Computed values

r2SCAN+D4 gives YBiTe3 (R3m) a misfit strain for the best simple symmetry-preserving match to hexagonal BN(0001) of 1.13 %.